* ferroelectric orthorhombic HfO2, substitutional W on the Hf site (W_Hf), total spin moment of 2 μB in the -2 charge state and 1 μB in the -3 charge state: r2SCAN (remark: one charge is never the lowest (negative U); such values missed their lab check) lattice relaxation energy in charge state -2, starting from the relaxed structure of charge state -3 1.18 eV, Huang–Rhys factor on the q = -2 potential energy surface, starting from the q = -3 structure 53, effective phonon frequency ħΩ for charge state -2 in the -2/-3 configuration coordinate diagram 18 meV, lattice relaxation energy in charge state -3, starting from the relaxed structure of charge state -2 1.08 eV, Huang–Rhys factor on the q = -3 potential energy surface, starting from the q = -2 structure 54, effective phonon frequency ħΩ for charge state -3 in the -2/-3 configuration coordinate diagram 16 meV